First-principles data

Within r2SCAN+rVV10, the reaction Si-H + H2 → Si-H + H2 of one molecule with one Si-H bond in hydrogenated amorphous silicon nitride (SiN:H) with 20% H (modelled as Si44N62H26) (at one 1.47 Å bond picked for a low product, with the attacked Si bonded to 1 H and 3 N, and the leaving H to 1 Si) (remark: not checked against measurements; the glass is a bond-switching model) is found to have an energy of the molecular precursor state relative to the gas-phase molecule plus the empty glass of -0.14 eV.

The band of the N-H stretch of hydrogen-bonded NH2 bonded to Al (one mode per cell) at the reacting site after the step N-H* + HfCl4 → N-HfCl3* + HCl on (NH₂ + H)/AlN(101̄0) at full coverage (one NH₂ atop each surface Al, one H atop each surface N) (cell covering 0.9 square nanometres) was studied in r2SCAN+rVV10 (remark: the product may have lower forms), where its mean bond distance of the stretching bonds equals 1.023 Å and its HB length (H...N) equals 2.13 Å.

Within ωB97X-D3(BJ), the gas-phase oxidative addition Rh(MeCp) + SiH2Cl2 → Rh(SiH2Cl)(MeCp)Cl is found to have an internuclear distance R(Si-Cl) of the ruptured bond in the reaction product of 2.92 Å, a BO_Mayer(Si–Cl) of the broken bond in the product of 0.11, a length of the new rhodium–silicon bond in the reaction product of 2.31 Å, a BO_Mayer(Rh–Si) of the new bond in the product of 0.90, a length of the new rhodium–chlorine bond in the reaction product of 2.27 Å and a BO_Mayer(Rh–Cl) of the new bond in the product of 0.84.

SrSnO₃ perovskite ((110)-oriented film under +2% biaxial strain, Pnma phase) was studied in DD-PBE0 on r2SCAN+rVV10 geometries (remark: not checked against measurements), where its theoretical bandgap energy equals 3.82 eV.

face-centred cubic iridium (100) surface carrying one sulfur adatom per surface cell (surface unit cell of area 118 Å²) was studied in PBEsol + SOC + Boltzmann transport (remark: the same calculation in r2SCAN missed its lab check), where its surface diffuseness 1 − p (0 = fully specular) equals 0.479, its resistivity increase due to surface scattering times film thickness, per surface, for thick films equals 3.68 μΩ cm nm, its σ_diff per defect equals 24.8 Å² and its rise in ρd above the clean-surface value, normalised to one defect per nm² equals 1.91 μΩ cm nm.

the gas-phase reaction GaH3 + H2O → GaH2(OH) + H2 was studied in ωB97M(2)//PBE0-D3(BJ) (remark: not checked against measurements; the barrier from the reactants' complex may be much higher), where its ΔH‡ (298 K), one step, relative to separated reactants equals 46.0 kJ mol⁻¹.

Within r2SCAN-D4//ωB97X-D3(BJ), the gas-phase EI fragmentation SbHCl + e⁻ → [SbCl]⁺ + H + 2e⁻ (remark: not checked against measurements) is found to have a thermodynamic energy threshold E_thr at 0 K of 10.96 eV.

the gas-phase dissociative ionization e⁻ + OsCl4 → OsCl3 + Cl⁺ + 2 e⁻ was studied in PBE0-D3(BJ)//ωB97X-D3(BJ) (remark: not checked against measurements; a ground state's spin is unsure), where its thermodynamic energy threshold E_thr at 0 K equals 15.87 eV.

Within r2SCAN on r2SCAN+rVV10 geometries, substitutional N on the O site at the 90° head-to-tail (011) domain wall of orthorhombic Pca2_1 HfO₂ (a twin that exchanges b and c, by the operation (a,c,b), charge -1, defect at (0.25, 0.75, 0.75) of the non-polar parent's cell, 3-fold O site, one defect per 74 Å² of wall) (remark: not checked against measurements; the periodic cell distorts the wall's potential step; uncorrected for its images' field, which can attract the wall) is found to have an abs(ΔE) between the two domains of 0.000 eV.

A Si dopant on a Sn site in rutile tin dioxide (space group P4₂/mnm) (charge-state-specific ground-state geometry) was studied in HSE (remark: not checked against measurements), where its trap level E_t − E_v (+1/0) equals 0.48 eV, its pressure dependence of the (+1/0) level above E_V, d(E_T − E_V)/dP equals -15 meV/GPa and its rate of change with pressure of E_C − E_T for the (+1/0) level equals 70 meV/GPa.

Within transition-state theory on rev-vdW-DF2//r2SCAN+rVV10, the reaction Ru(PhEt)(Et-chd) → Ru(PhEt)* + Et-chd (Ru(PhEt)(Et-chd) = (1-ethyl-1,4-cyclohexadiene)(ethylbenzene)ruthenium) at a full inhibitor layer of (dimethylamino)trimethylsilane (bound by SiMe3(NMe2) + H* → SiC3H9* + C2H7N; 2.8 per nm²) on amorphous SiO2 with 4.1 OH per nm² (1.45 nm² cell, gas at 10 Pa) (remark: not checked against measurements; a higher saddle may lie on the way; crowded by its periodic images; from a constrained structure, not a true saddle; one patch of a glass that a learned potential made; the constraint may raise the top; the slab has a lower form; the top is only rough; with estimated vibrations) is found to have an Arrhenius activation energy of the reaction from the adsorbed state at 250 °C of 4.26 eV and a log10 of the surface reaction rate constant relative to the adsorbed state, k in s⁻¹, T = 250 °C of -28.0.

Within PBE0-D3(BJ)//ωB97X-D3(BJ), the gas-phase dissociation InHEt2 → InHEt + C2H5 (remark: not checked against measurements) is found to have a bond dissociation energy (BDE) at 0 K of 2.33 eV.

Within RPBE ΔSCF on r2SCAN+rVV10 geometries, an O atom (bonded to H and C) of intact adsorbed EtCOOH on clean (111) surface of copper (surface concentration Γ = 1.14 nm⁻²) (remark: not checked against measurements) is found to have a core-level O 1s binding-energy shift (relative to O bonded to H and C in gaseous EtCOOH, after adding the adsorbate-free surface's work function) of -1.80 eV.

Within HSE06 on r2SCAN geometries, an O atom (bonded to 1 In, 2 Ga and 1 Zn; 3.07 Å from the defect) at interstitial H (charge -1; as H on metal; nearest metals In at 1.9 Å, In at 2.2 Å, Ga at 2.6 Å, Ga at 2.6 Å and Zn at 2.8 Å) in amorphous InGaZnO₄ (remark: such values missed their lab check; a learned potential made the glass; usually not the lowest form at this charge) is found to have a ¹⁷O quadrupolar coupling constant C_Q of -3.49 MHz.

Within rev-vdW-DF2 on r2SCAN+rVV10 geometries, the reaction Si-N + NH3 → Si-NH2 + H-N of one molecule with one Si-N bond in a-SiCN:H (39 at.% H, Si₃₆N₂₂C₂₈H₅₄) (one representative reaction site, r(Si–N) = 1.72 Å, first shell of attacked Si: 3 N + 1 C, of leaving N: 1 H + 2 Si, at 118° and 128° from the N–Si bond) (remark: the same calculation in r2SCAN+rVV10 missed its lab check on reaction energies; the glass is a bond-switching model; other bonds change too) is found to have a Δ_rE relative to the infinitely separated molecule and glass, negative if exoergic of 0.73 eV.

Within HSE, substitutional N on the O site in amorphous Ga-Zn-O (Ga:Zn = 1:2) (at an O position whose bonds measured 1.83 and 1.85 Å to Ga and 1.99 Å to Zn before the defect was introduced) (remark: a learned potential made the glass; not checked against measurements, and a related check on crystals missed; one site in one model) is found to have a trap level E_t − E_v (+1/−1) of 1.22 eV.

gaseous GeClI2 (name: chlorodiiodogermyl radical) was studied in ωB97M-V without VV10//ωB97X-D3(BJ), where its magnitude of the dipole moment equals 1.03 D.

The reaction MoO2Cl2 → MoO2Cl* + Cl* at a full inhibitor layer of methoxytrimethylsilane (bound by SiMe3(OMe) → SiC4H11O* + ½ H2; 2.6 per nm²) on bare molybdenum(110) (cell footprint 1.54 nm²) was studied in r2SCAN+rVV10 (remark: not checked against measurements), where its reaction energy to the adsorbed products, relative to the separated reactants equals -4.89 eV.

H interstitial in amorphous In-Ga-O (In:Ga = 1:5) (N = 180 atoms, sample 6) was studied in DD-PBE0 (remark: a learned potential made the glass; the activation energy is too high, to judge by measurements), where its percolation barrier for migration, referenced to the deepest site, charge +1 equals 1.65 eV.

Within HSE, an Au dopant on an Al site in alpha-aluminum oxide (charge-state-specific ground-state geometry) (remark: not checked against measurements) is found to have a ΔE_f (q = -2, E_F = E_VBM) at a hydrostatic volume change ΔV/V_0 = -1.5% of 400 meV, a ΔE_f (q = -2, E_F = E_VBM) at a hydrostatic volume change ΔV/V_0 = +1.5% of -396 meV, a change in defect formation energy at -2% biaxial strain in the (001) plane for charge state -2, with the Fermi level at the VBM of 874 meV, a change in defect formation energy at +2% biaxial strain in the (001) plane for charge state -2, with the Fermi level at the VBM of -1274 meV, a formation energy at -1% strain under [100] uniaxial stress relative to the unstrained crystal, charge state -2, energetically most favourable orientation, Fermi level at the valence band maximum of 144 meV and a formation energy at +1% strain under [100] uniaxial stress relative to the unstrained crystal, charge state -2, energetically most favourable orientation, Fermi level at the valence band maximum of -232 meV.

gaseous [(CuI)2]⁻ (doublet, rearranged, anion of: copper monoiodide dimer) was studied in ωB97X-D3(BJ), where its zero-point vibrational energy (ZPVE) equals 0.048 eV.

Within r2SCAN+rVV10//rev-vdW-DF2, adsorbed Ta(CH₂)(CH₃)₂Cl₂ on Al-terminated Al₃Ta(110) (remark: the same calculation in rev-vdW-DF2 missed its lab check) is found to have an E_f (vs. Ta(s), CH₄(g), HCl(g), H₂(g)) of -0.60 eV.

the reaction SnH₂Cl(g) + e⁻ → SnH₂⁺(g, loosely bound complex) + Cl⁻(g) + e⁻ was studied in r2SCAN-D4//ωB97X-D3(BJ) (remark: not checked against measurements), where its thermodynamic energy threshold E_thr at 0 K equals 7.29 eV.

Within non-spin-polarized r2SCAN+rVV10//rev-vdW-DF2, the reaction SiCl2(CH3)2* → SiCl2CH3* + CH3* on W(110) (remark: the same calculation in rev-vdW-DF2 missed its lab check; these minima needn't be the lowest) is found to have an E_TS − E_min, with min the local minimum just before the transition state of 0.574 eV and an activation energy for the back reaction from the local minimum just after the saddle point of 1.373 eV.

the splitting of surface-bound Zn(C₂H₅) into one zinc adatom and adsorbed C₂H₅ on the (0001) face of ruthenium was studied in r2SCAN+rVV10//rev-vdW-DF2 (remark: the same calculation in rev-vdW-DF2 missed its lab check), where its energy barrier for the surface reaction from the adsorbed initial state equals 0.25 eV.

a Si dangling bond (backed by two Ge and one O) with added SH near the interface of HfO2/SiO2 on Si0.75Ge0.25(001) strained to Si (0.4 Å into the Si0.75Ge0.25 from interface 4, the lower (001) face of Si0.75Ge0.25 against SiO2) was studied in r²SCAN (remark: one site in one model; the site was built around H, so may be tight; a lower structure may be missing; not checked against measurements), where its binding energy (positive if bound) relative to a free SH radical, charge 0 before and after equals 3.60 eV, its binding energy (positive if bound) relative to a free SH radical (Fermi level at the VBM of Si0.75Ge0.25) equals 3.60 eV, its binding energy (positive if bound) relative to a free SH radical (Fermi level at mid-gap of Si0.75Ge0.25) equals 3.60 eV and its binding energy (positive if bound) relative to a free SH radical (Fermi level at the CBM of Si0.75Ge0.25) equals 3.51 eV.

Within r2SCAN-D4//ωB97X-D3(BJ), the gas-phase dissociative ionization e⁻ + TaMe3 → TaMe2 + CH3⁺ + 2 e⁻ (remark: not checked against measurements; a ground state's spin is unsure) is found to have a thermodynamic energy threshold E_thr at 0 K of 13.14 eV.

Mo(CO)₆ adsorbed on CH₃-terminated Si(111), with one CH₃ on each top Si atom (intact molecule, surface coverage 0.87 nm^-2) was studied in ωB97M-V//r2SCAN+rVV10 (remark: not checked against measurements), where its adsorbate binding energy E_b (more negative = stronger binding) equals -0.37 eV.

individual Ir atom on a free-standing 1H-WS₂ monolayer in which O occupies one S site of the upper S plane was studied in r2SCAN+rVV10 (remark: not checked against measurements), where its permeation barrier through the sheet from the upper side, relative to the adsorption site where the atom lands equals 2.99 eV and its crossing barrier from the lower face to the upper face, with the landed adatom as initial state equals 3.52 eV.

the gas-phase ion-pair formation e⁻ + InMe2(SH) → InMe(SH)⁺ + CH3⁻ + e⁻ was studied in ωB97M-V//ωB97X-D3(BJ) (remark: not checked against measurements), where its thermodynamic energy threshold E_thr at 0 K equals 9.18 eV.

Within HSE, H at an interstitial site in cubic yttria (space group Ia3̄) (charge 0, spin 1/2, about C3 symmetry, nucleus: Y with 6 O at 2.25 to 2.33 Å, 4.43 Å from the atom with the most spin, mean of 3 alike) (remark: this charge is never the stable one; the isotropic part lacks core polarization) is found to have a ⁸⁹Y principal hyperfine coupling constant (smallest in magnitude) of -1.57 MHz, an yttrium-89 principal hyperfine coupling of intermediate magnitude of -1.60 MHz and a ⁸⁹Y principal hyperfine coupling constant (largest in magnitude) of -2.31 MHz.

the gas-phase dissociation YHEt2⁺ (rearranged) → YEt2 + H⁺ was studied in ωB97M-V//ωB97X-D3(BJ) (remark: not checked against measurements), where its ΔE of dissociation at 0 K equals 9.36 eV.